Simulation summary

| crystal | space group | method | average distance from the Pb site to its first coordination shell [Å] |
|---|---|---|---|
| Pb2Ge3C | Cm | DFT (r2SCAN) | 2.377 |